Calculated properties

According to DFT (r2SCAN), VMoCr2 (space group Fm-3m) has a heat of formation of 0.05 eV/atom.
At the DFT (r2SCAN) level, PbLa3O6 (space group #148) shows a heat of formation of -3.03 eV/atom.
At the r2SCAN+U level, HfVF6 (space group C2/m) shows a heat of formation of -3.68 eV/atom.
According to r2SCAN+rVV10, Y6AuTe3Se2 (space group #12) has a heat of formation of -1.66 eV/atom.
At the DFT (r2SCAN) level, BaLa2CuS5 (space group #140) shows a heat of formation of -2.00 eV/atom.
At the DFT (r2SCAN) level, Ti5Ir6Al (space group #71) shows a heat of formation of -1.00 eV/atom.
According to DFT (r2SCAN), Sr5Ga (space group #123) has a heat of formation of -0.15 eV/atom.
According to DFT (r2SCAN), Cu3AuS2 (space group #1) has a heat of formation of -0.17 eV/atom.
According to r2SCAN+rVV10, KIrP (space group #129) has a heat of formation of -0.60 eV/atom.
At the r2SCAN+U level, K4Cu3Cl10 (space group I4/mmm) shows a heat of formation of -1.41 eV/atom.
According to DFT (r2SCAN), CaAgIn3 (space group P21/m) has a heat of formation of -0.33 eV/atom.
According to DFT (r2SCAN), Ca2Mg3In5 (space group Ibam) has a heat of formation of -0.30 eV/atom.